Simulation summary

antipolar orthorhombic (Pbca) HfO2 with Ca on 6.25% of the cation sites and compensating vacancies on 3.12% of the O sites, clamped to the polar phase's (111) plane at +2% biaxial strain, in its own lowest orientation, one quasi-random Hf30Ca2O62 cell
functional: PBEsol
remark: not checked against measurements
energy relative to the polar Pca21 film: -9.1 meV per formula unit

lanthanum-doped ZrO2, antipolar orthorhombic phase (Pbca), 6.25% of cation sites doped, 1.56% of oxygen sites vacant as compensation, clamped to the polar phase's (111) plane at +2% biaxial strain, in its own lowest orientation, one quasi-random Zr30La2O63 cell
functional: r2SCAN
remark: not checked against measurements
energy relative to the polar Pca21 film: -3.8 meV per formula unit

antipolar orthorhombic Pbca HfO2 with 3.12% uncompensated O vacancies on the O sites, clamped to the polar phase's (111) plane at 0% biaxial strain, in its own lowest orientation, Hf32O62 cell
functional: r²SCAN+rVV10
remark: not checked against measurements
energy relative to the polar Pca21 film: -19.3 meV per formula unit

Pca2₁ ZrO2 with 6.25% Ga on cation sites, compensated by vacancies on 1.56% of O sites, clamped to the polar phase's (111) plane at -1% biaxial strain, in its own lowest orientation, one quasi-random Zr30Ga2O63 cell
functional: LDA
remark: not checked against measurements; the polar phase is strongly distorted; the best-oriented polar phase is strongly distorted
energy relative to the polar Pca21 film: 0.0 meV per formula unit

Pca2₁ Hf0.5Zr0.5O2 with an uncompensated oxygen-vacancy concentration of 1.56% of the O sublattice, clamped to the polar phase's (001) plane at +2% biaxial strain, in its own lowest orientation, one quasi-random Hf16Zr16O63 cell
functional: HSE06 on r²SCAN+rVV10 geometries
remark: not checked against measurements
energy relative to the polar Pca21 film: -9.7 meV per formula unit

Pca2₁ Hf0.5Zr0.5O2 with 3.12% Sr on cation sites, compensated by vacancies on 1.56% of O sites, clamped to the polar phase's (001) plane at +1% biaxial strain, in its own lowest orientation, one quasi-random Zr16Hf15SrO63 cell
functional: HSE06 on r²SCAN+rVV10 geometries
remark: not checked against measurements
energy relative to the polar Pca21 film: -4.5 meV per formula unit

O-deficient, Gd-doped monoclinic HfO2 (P21/c), 6.25% of cation sites holding Gd and 1.56% of O sites empty for charge neutrality, clamped to the polar phase's (001) plane at -3% biaxial strain, in its own lowest orientation, one quasi-random Hf30Gd2O63 cell
functional: r²SCAN+rVV10
remark: not checked against measurements
energy relative to the polar Pca21 film: -10.4 meV per formula unit

Pca2₁ ZrO2 with 12.5% La on cation sites, compensated by vacancies on 3.12% of O sites, clamped to the polar phase's (001) plane at +2% biaxial strain, in its own lowest orientation, one quasi-random Zr28La4O62 cell
functional: HSE06 on r²SCAN+rVV10 geometries
remark: not checked against measurements; the polar phase is strongly distorted; the best-oriented polar phase is strongly distorted
energy relative to the polar Pca21 film: -16.7 meV per formula unit